{"formula": "tetragonal Cr3Ni2", "sg": "P4/mmm, No. 123", "xc": "DFT-PBEsol", "remark": "doubtful", "lowest optical phonon at the zone centre (negative if imaginary) [cm⁻¹]": 89.73}